compound	space group	case	functional	result
FePt₆Cd	P4/mmm, tetragonal	-	PBEsol+DMFT	largest lasting moment of a d shell in the paramagnet 2.836 μB; largest instantaneous moment of a d shell 2.990 μB
CsUAuS₃	Cmcm, orthorhombic	-	PET-OMat-S (machine-learned potential)	energy of formation -1.13 eV per atom
Sc₅InN₆	P4/mmm, tetragonal	(001) biaxial strain, ε = -2%	DFT (r2SCAN)	strain normal to the (001) plane 1.331 %
VMo₂Se₆	P3̄1m, trigonal	-	BEEF-vdW	volume 22.2 Å³ per atom